Fe2NiSn [#123] by LAK -> total magnetic moment per atom 1.44 μB per atom
Ca4CuO5 [#87], keeping the Ca4AgO5 lattice by SCAN+rVV10 -> total magnetic moment per atom 0.10 μB per atom
Cu2SiSe3 [#9], (010) biaxial strain, ε = -1.6% by HSE06 -> electron effective mass m* 0.16 m_0
tetragonal tungstia [#130], +1.5% uniaxial strain parallel to [001] by LDA -> computed minimum vertical band gap 0.985 eV [observed: unstrained WO3 (P21/c): smallest direct gap = 3.5 eV (direct optical gap, photoelectrochemical)]
KGaGeO4 [I-4], -1% uniaxial strain along [110] by PBEsol -> electron effective mass m* 0.52 m_0
UBi2O6 [#164], (0001) biaxial strain, ε = +1% by PBEsol -> total (electronic + ionic) dielectric constant 42.4
YWAs3 [P21/m], -0.5% biaxial strain in the (001) plane by PBEsol -> elastic strain energy 0.281 meV per atom, mean biaxial stress (tension positive) -0.272 GPa
BaPdBi2 [Cmcm], on the lattice of BaNiBi2 by PBEsol -> N(E) within ~0.2 eV of E_F 0.288 states/eV per atom
CsMnFeCl6 [#163] by WC (remark: not the ground state; doubtful: the smearing may have much effect on the result) -> maximum site-projected spin moment 4.469 μB
CaPdPO6 [#149], (0001) biaxial strain, ε = -1.2% by r²SCAN -> computed band gap E_g 0.00 eV
Pb5SnS5Te [#156] by OFR2 -> computed minimum vertical band gap 0.660 eV
Ba4Zn6AlTlSn8 [#121] by HSE03 -> volume per atom 26.9 Å^3/atom
Ba2PdNiSb2 [#187] by r²SCAN -> bulk modulus 55 GPa
Au4Zn5 [#139] by PET-OMat-S (machine-learned potential) -> enthalpy of formation -0.17 eV/atom
KScTe2 [#194] by PBEsol -> bulk modulus 33 GPa
Sr2CaGa2As4 [C2/m] by PET-MAD-S 1.6 (machine-learned potential) (remark: without LO-TO splitting) -> top zone-centre optical mode 258 cm⁻¹